DFT results

SnGeBi4Te8 (space group C2/m); rev-vdW-DF2; hole mass (harmonic mean over directions): 0.085 m_e
Al8As3PSb4 (space group I-4m2); PBE; hole mass (harmonic mean over directions): 0.194 m_e; energy of mixing from Al2AsSb and Al2PSb in the P-4m2 structure: 1.422 meV/atom
Ba2SnPbO6 (space group I4/m); mBJ; hole mass (harmonic mean over directions): 1.661 m_e
GaSe (space group P-6m2), sheet, 1 layer; GLLB-SC; hole mass (harmonic mean over directions): 2.799 m_e
Cu3BrI2 (space group Imm2); PW91; hole mass (harmonic mean over directions): 0.407 m_e
ZrHf2S6 (space group C2/m), ultrathin sheet, 2 layers; LDA; hole mass (harmonic mean over directions): 0.234 m_e
PdPtSe2S2 (space group Pc), ultrathin sheet, 2 layers; rev-vdW-DF2; hole mass (harmonic mean over directions): 1.168 m_e
cubic In2ZnS4; PBE+D3(BJ); hole mass (harmonic mean over directions): 0.917 m_e